## orthorhombic Ti2LaSrO6 [Pmn21, orthorhombic], N atom occupying an O lattice site (site 3 of 4), 1 in 24
HISS results
density of states within about 0.4 eV of the Fermi energy: 0.216 states/eV per atom

## LaRh2P2 [I4/mmm], neutral P-on-Rh antisite (4-fold site), 30-atom cell
GGA-PBEsol results
density of states within about 0.4 eV of the Fermi energy: 0.373 states/eV per atom

## TiCr2 [Fd-3m]
rev-vdW-DF2 results
density of states within about 0.4 eV of the Fermi energy: 0.673 states/eV per atom

## rhombohedral Al2Cu3Pt2 [R3m, rhombohedral]
PET-OMAD-S (machine-learned potential) results
volume: 13.5 Å³/atom

## orthorhombic Al6ZrHf3Sc2 [Imm2, orthorhombic]
r²SCAN results
volume: 18.9 Å³/atom

## Ag2RhAu [Cmmm]
HISS results
computed VBM–CBM gap: 0.00 eV

## CoPt3Cu4 [P-1]
WC results
net spin moment: 0.24 μB per atom

## trigonal Pt2La2SbP(11-20) surface [P3m1, trigonal], 8.8 Å film
r²SCAN+SOC results
computed smallest direct gap: 0.228 eV

## tetragonal Mg4KSb3 [P4/mmm, tetragonal], Ag atom occupying a Mg lattice site, 1 in 16
r²SCAN results
unit-cell edge length a: 4.679 Å
c lattice constant: 11.07 Å
⟨d⟩ from the doped site to its 9 NNs: 3.133 Å
atomic volume change ΔΩ/Ω0: -1.363 %

## Ba3Cr2S6 [R-3c], neutral Ba interstitial, 44-atom cell
DD-RSH-CAM results
remark: not the ground state
computed max. energy gap near EF: 2.306 eV
computed highest occupied to lowest unoccupied eigenvalue gap: 2.306 eV
total spin moment ms of the cell: 26 μ_B
largest single-site spin moment (m_max): 3.748 μ_B

## Pt2Cu [Cmcm]
MEAM (force field) results
volume: 14.1 Å³/atom

## orthorhombic VO2(110) surface [Cmcm, orthorhombic], 9.3 Å film
r²SCAN results
net spin moment: 0.33 μB per atom

## rhombohedral CoCaC2O6 [R-3, rhombohedral], P atom occupying an O lattice site, 1 in 24
GGA-PBEsol results
total spin moment ms of the cell: 11 μ_B
largest single-site spin moment (m_max): 2.568 μ_B

## triclinic Hg2Cd3ZnS6 [P1, triclinic]
HSE results
formation enthalpy: -0.63 eV/atom

## orthorhombic Cu5PtSc6(010) surface [Cmmm, orthorhombic], 20.5 Å film
BLYP results
vacuum work function: 3.16 eV

## rhombohedral Ru2Ba6N6O [R-3, rhombohedral]
HISS results
net spin moment: 0.27 μB per atom